Crystal	Symmetry	System	Functional	Electron affinity [eV]	experiment
MgBe3O4	P3m1	(11-20) surface, 7.2 Å film	HSE06@PBE	1.80	-
monoclinic zirconium dioxide(100) surface	P21/c, no. 14	t_film = 10.1 Å	DFT-PBE	3.72	ZrO2 (phase not stated): electron affinity 2.4 eV